Within CCSD(T)//PBE0-D3(BJ), the gas-phase reaction Si(vinyl)4 → SiH(vinyl)3 + C2H2 (remark: not checked against measurements) is found to have a ΔH‡_298K for a single step of 378.8 kJ/mol.